Computed values

crystal & method & remark & upper bound on log10(k∞/s⁻¹) at 200 °C & upper bound on log10(k∞/s⁻¹) at 300 °C & upper bound on log10(k∞/s⁻¹) at 400 °C \\
\hline
gas-phase reaction Si(vinyl)(NMe2)3 → Si(NMe2)3 + vinyl & a collision-limit estimate on PBE0-D3(BJ) & not checked against measurements & -24.6 & -16.9 & -11.4 \\